bare a-InGaZnO₄, surface Zn atom (bonded to 2 O, and to C of the adsorbate; 1.4 Å below the adsorbate-free surface's top heavy atom) beside the adsorbed product of the step AlMe2* → AlMe* + Me* (earlier: AlMe3 monomer dissociates at its bond to Me), at a coverage of 0.86/nm² by r2SCAN+rVV10 (remark: one small patch, and a learned potential made the glass; the product may have lower forms) → smallest bond length d(Zn–O) 1.87 angstrom, longest Zn–O bond 1.94 angstrom, distance from surface Zn to the bonded C atom of the adsorbate 2.04 angstrom
hydroxylated wurtzite ZnO(0001), with 5.6 bridging OH per nm², surface Zn atom (bonded to 3 O, and to Br of the adsorbate; 1.4 Å below the adsorbate-free surface's top heavy atom; one of 2 alike) beside reacted HBr (split into Br (on Zn) and H (on O)), coverage 0.92 per nm² by r2SCAN+rVV10 (remark: the slab has an unscreened polarization field; other products may be lower) → smallest bond length d(Zn–O) 1.92 angstrom, longest Zn–O bond 1.95 angstrom, distance from surface Zn to the bonded Br atom of the adsorbate 2.63 angstrom